* Ga7NP6 [I-4m2]: r2SCAN formation energy -0.4 eV/atom
* Mo2Zn [P-3m1]: SevenNet-l3i5 (machine-learned potential) elastic constant C44 27.44 GPa, Poisson's ratio (Hill average) 0.407, longitudinal speed of sound in a polycrystal 4.971 km/s, transverse speed of sound in a polycrystal 1.969 km/s, elastic Debye temperature 266.9 K
* Hf2IrCu [Fm-3m], fixed Hf2FeCu cell: HSE06 computed band gap 0.0 eV
* LiInCu4 [F-43m]: PBEsol Poisson's ratio (Hill average) 0.341, longitudinal speed of sound in a polycrystal 4.533 km/s, transverse speed of sound in a polycrystal 2.224 km/s, elastic Debye temperature 311.1 K